We ran DFT (r2SCAN) on GdLu₇O₁₂ [I2₁2₁2₁] (temp. 300 K) and found that its cubic anharmonic force as a percentage of the harmonic force at classical thermal displacements is 15, its 4ph percentage of the scattering rate of heat-carrying modes is 2 and its percentage of lattice thermal conductivity from wave-like tunnelling is 6.